Calculated properties

formula & method & length of the breaking Hf-Br bond in the transition state [Å] & magnitude of the imaginary frequency at the transition state in the rigid-slab approximation [1/cm] & q_ads(TS), net Bader charge [e] & zero-point energy correction to the forward activation energy [eV] \\
\hline
decomposition of chemisorbed or physisorbed Hf(NH₃)Br₃ to surface-bound Hf(NH₃)Br₂ and Br on Hf/N-terminated HfN(100) & rev-vdW-DF2 & 3.45 & 41 & -0.80 & 0.00 \\